Q: What does HSEsol give for the (0001) surface of Ir2Rh (space group P-3m1) (6.6 Å film)?
A: The DOS within ~0.2 eV of EF is 0.757 states/eV per atom.

Task: estimate the DFT-HSE06 result for the rhombohedral In₄CuPt₂(10-11) surface (space group R-3m) (film 11.0 angstroms in thickness).
Answer: DOS within ~0.2 eV of EF 0.334 states/eV per atom

Q: What does DFT-PBEsol give for the (100) surface of Sc5SiTe4 (space group I4/m) (18.2 Å film)?
A: The DOS within ~0.2 eV of EF is 0.535 states/eV per atom.

Q: What does DFT-PBEsol give for the (101) surface of Ti3Cu2Ga (space group P4/mmm) (10.8 Å film)?
A: The DOS within ~0.2 eV of EF is 1.314 states/eV per atom.

Task: estimate the DFT (LDA) result for the orthorhombic SnAu₅Y₆(010) surface (space group Cmmm) (film 22.8 angstroms in thickness).
Answer: DOS within ~0.2 eV of EF 0.691 states/eV per atom

Task: estimate the r2SCAN+rVV10 result for orthorhombic RhAs (space group Pnma).
Answer: DOS within ~0.2 eV of EF 0.440 states/eV per atom

Q: What does optB88-vdW give for the cubic InAgAuCa(110) surface (space group F-43m) (film 7.3 angstroms in thickness) (remark: doubtful)?
A: The DOS within ~0.2 eV of EF is 0.354 states/eV per atom.

Task: estimate the PBEsol+U result for tetragonal Cu₂PrGe₂ (space group I4/mmm).
Answer: DOS within ~0.2 eV of EF 0.248 states/eV per atom, spin polarization near the Fermi level -0.18 % and largest single-site spin moment (m_max) 1.994 Bohr magnetons
Experimentally, Cu2PrGe2 (I4/mmm) has an ordered moment of 2.53 μB (for Pr).

Task: estimate the HSE03 result for trigonal In₂Rh₃Mg (space group P-3m1).
Answer: DOS within ~0.2 eV of EF 0.211 states/eV per atom

Q: What does DFT-r2SCAN give for MnTiVS4 (space group Cm)?
A: The DOS within ~0.2 eV of EF is 0.284 states/eV per atom, the spin polarization near the Fermi level is 60.02 % and the largest single-site spin moment (m_max) is 4.289 Bohr magnetons.

Task: estimate the DFT (LDA) result for the (010) surface of FeNi5 (space group Cmmm) (20.8 Å film).
Answer: DOS within ~0.2 eV of EF 1.019 states/eV per atom, spin polarization near the Fermi level -66.89 % and largest single-site spin moment (m_max) 2.765 Bohr magnetons

Task: estimate the DFT-r2SCAN result for a (001) film of Pd₅V₄ (thickness ~7 Å, Ni replacing the outermost Pd atoms) (remark: doubtful: the cells may be in different spin or electronic states, so their differences needn't come from the stated change).
Answer: DOS within ~0.2 eV of EF 0.894 states/eV per atom

Q: What does DFT-PBEsol give for tetragonal Al₄CuIr₃ (space group P4/mmm)?
A: The DOS within ~0.2 eV of EF is 0.205 states/eV per atom, the polycrystalline shear modulus in the Voigt-Reuss-Hill approximation is 107.3 GPa, the aggregate Young's modulus Y (VRH) is 275.2 GPa, the stiffness matrix element C11 is 350.3 GPa, the stiffness matrix element C12 is 138.3 GPa and the stiffness matrix element C13 is 163.5 GPa.

Task: estimate the r2SCAN+SOC result for the tetragonal Ru₂WTi₃(110) surface (space group P4/mmm) (film 4.3 angstroms in thickness).
Answer: DOS within ~0.2 eV of EF 0.972 states/eV per atom

Q: What does rMS-RPBEl give for the rhombohedral AlPd₄YMg₂(10-10) surface (space group R-3m) (film 6.5 angstroms in thickness) (remark: doubtful)?
A: The DOS within ~0.2 eV of EF is 0.387 states/eV per atom.

Q: What does N12 give for the monoclinic MoTa₂(100) surface (space group C2/m) (film 4.0 angstroms in thickness) (remark: doubtful)?
A: The DOS within ~0.2 eV of EF is 1.595 states/eV per atom.